DFT results

reaction Ti(Cp)* → Ti(cyclo[CCHCHCHCH])* + H* on Si-terminated TiSi(210) (axes b < c < a)
functional: RPBE//rev-vdW-DF2
remark: the barrier may be too low, as DFT didn't follow the whole path
activation barrier relative to the adsorbed reactant: 1.11 eV

the reaction (CH3)3CN* → CH3C(CH2)(CH3)N* + H* on W(110)
functional: optB88-vdW//rev-vdW-DF2
remark: the same calculation in rev-vdW-DF2 missed its lab check
activation barrier relative to the adsorbed reactant: 0.95 eV

loss of one Br atom from adsorbed MoO$_{2}$Br$_{2}$ to the Mo(321) surface, leaving MoO$_{2}$Br* and Br*
functional: RPBE//rev-vdW-DF2
remark: it probably has a faster way to split; only an estimate, as no saddle converged
activation barrier relative to the adsorbed reactant: 0.18 eV
transition-state energy referenced to the vapor-phase reactant: -4.24 eV

loss of one H atom from adsorbed CH$_{3}$CH$_{2}$I to the Cu(111) surface, leaving CH$_{3}$CHI* and H*
functional: rev-vdW-DF2
remark: this method missed its lab check
activation barrier relative to the adsorbed reactant: 1.50 eV
transition-state energy referenced to the vapor-phase reactant: 0.83 eV

the reaction Ir(CH3CH(CH2)CH3)(CO)3* → Ir(CH3C(CH2)CH3)(CO)3* + H* on Al/Ir-terminated IrAl(110)
functional: r2SCAN+rVV10//rev-vdW-DF2
remark: the same calculation in rev-vdW-DF2 missed its lab check; further bonds break past the saddle
activation barrier relative to the adsorbed reactant: 0.74 eV

elementary step CH$_{3}$C(CH)N* → CH$_{3}$CCH* + N* at the Co/Si-terminated (100) surface of CoSi
functional: rev-vdW-DF2
remark: this method missed its lab check
activation barrier relative to the adsorbed reactant: 1.51 eV

reaction Ti(N(CH3)2)2Cl2* → Ti(CH3NCH2)(N(CH3)2)Cl2* + H* on Si-terminated C54-TiSi2(111)
functional: optB88-vdW//rev-vdW-DF2
remark: the same calculation in rev-vdW-DF2 missed its lab check; the barrier may be too low, as DFT didn't follow the whole path
activation barrier relative to the adsorbed reactant: 1.37 eV
transition-state energy referenced to the vapor-phase reactant: -0.46 eV

decomposition of surface-bound SiClCH2CHCH2 to surface-bound CH2CHCH2 and SiCl on silicon-terminated NiSi2(111)
functional: optB88-vdW//rev-vdW-DF2
remark: the same calculation in rev-vdW-DF2 missed its lab check
activation barrier relative to the adsorbed reactant: 0.67 eV

AlBr$_{3}$(ads) → AlBr$_{2}$(ads) + Br(ads) on Al-terminated γ-TiAl(110)
functional: optB88-vdW//rev-vdW-DF2
remark: the same calculation in rev-vdW-DF2 missed its lab check
activation barrier relative to the adsorbed reactant: 0.08 eV
transition-state energy referenced to the vapor-phase reactant: -2.02 eV

loss of one H atom from adsorbed CH$_{3}$CH(CH$_{3}$)C(CH$_{3}$)CH$_{3}$ to the Ru(10$\bar{1}$1) surface, leaving CH$_{3}$C(CH$_{3}$)C(CH$_{3}$)CH$_{3}$* and H*
functional: optB88-vdW//rev-vdW-DF2
remark: the same calculation in rev-vdW-DF2 missed its lab check
activation barrier relative to the adsorbed reactant: 0.02 eV

CHCC(C)CHCHC(ads) → CHCCCHCHC(ads) + C(ads) on Ir(211)
functional: rev-vdW-DF2
remark: this method missed its lab check; a much lower path may exist
activation barrier relative to the adsorbed reactant: 1.60 eV

cyclo[C(CH$_{2}$CH$_{3}$)(SiI)CHCHCHCH]* ⟶ cyclo[C(CH$_{2}$CH$_{3}$)(Si)CHCHCHCH]* + I* on CoSi$_{2}$(111) with Si termination
functional: r2SCAN+rVV10//rev-vdW-DF2
remark: the same calculation in rev-vdW-DF2 missed its lab check; the saddle has no imaginary mode on a rigid slab; an earlier saddle may be higher
activation barrier relative to the adsorbed reactant: 0.43 eV